DFT results

crystal & method & remark & hole barrier [eV] \\
\hline
Sc$_{0.7}$Mg$_{0.3}$O$_{0.82}$N$_{0.35}$ on top of monolayer WS$_2$ & r²SCAN with hybrid band edges & a learned potential made the glass; this method failed its lab check & -0.34 \\
Al$_{0.9}$Si$_{0.1}$O$_{0.34}$N$_{0.8}$ on top of GaN & r²SCAN with hybrid band edges & a learned potential made the glass; this method missed its lab check & -0.407 \\
Sr$_{0.7}$Hf$_{0.3}$O$_{1.3}$ on top of GaN & r²SCAN with hybrid band edges & a learned potential made the glass; this method missed its lab check & 0.265 \\
TaC (100) [Fm$\bar{3}$m] on PtAs$_2$ (100) [Pa$\bar{3}$] & r²SCAN+rVV10 with HSE06 band edges & this method failed a lab check: a barrier's change between two metals on one substrate & 0.19 \\
amorphous Ba0.9Mg0.1O1 on GaN & r²SCAN with hybrid band edges & a learned potential made the glass; this method missed its lab check & -0.358 \\
Ti$_3$InN (110) [Pm$\bar{3}$m] on CaMg$_2$Bi$_2$ (0001) [P$\bar{3}$m1] & r²SCAN+rVV10 with HSE06 band edges & this method failed a lab check: a barrier's change between two metals on one substrate & 0.17 \\
P63/mmc Hf(0001) on P-3m1 CaMg2Bi2(0001) & r²SCAN+rVV10 with HSE06 band edges & this method failed a lab check: a barrier's change between two metals on one substrate & 0.06 \\
Ti$_{0.9}$Zr$_{0.1}$O$_2$ on top of GaN & r²SCAN with hybrid band edges & a learned potential made the glass; this method missed its lab check & 0.839 \\
Tm$_2$O$_3$ on top of monolayer WS$_2$ & r²SCAN with hybrid band edges & a learned potential made the glass; this method failed its lab check; 4f levels left out & 0.54 \\
Ti$_{0.9}$Mg$_{0.1}$O$_{1.9}$ on top of GaN & r²SCAN with hybrid band edges & a learned potential made the glass; this method missed its lab check & 1.009 \\
amorphous Sc0.8Y0.2O1.5 on monolayer MoS2 & r²SCAN with hybrid band edges & a learned potential made the glass; this method failed its lab check & 0.554 \\
Sc$_{0.8}$B$_{0.2}$O$_{1.5}$ on top of GaN & r²SCAN with hybrid band edges & a learned potential made the glass; this method missed its lab check & 0.993 \\
AlO$_{0.6}$N$_{0.6}$ on top of InP & r²SCAN with hybrid band edges & a learned potential made the glass; this method failed its lab check & 1.559 \\
FeNi (101) [P4/mmm] on SrMg$_2$Bi$_2$ (0001) [P$\bar{3}$m1] & r²SCAN+rVV10 with HSE06 band edges & this method failed a lab check: a barrier's change between two metals on one substrate & 0.09 \\